Calculated properties

We ran RPBE//r²SCAN+rVV10 on I adsorbed on clean NiAl(110), coverage 8.7 nm⁻² (0.92 nm² cell) (remark: a rebuilt layer, which a real surface needn't reach; r2SCAN+rVV10 missed its lab check on level shifts) and found that its WF is 4.88 eV and its work function shift with respect to the unmodified surface is 0.26 eV.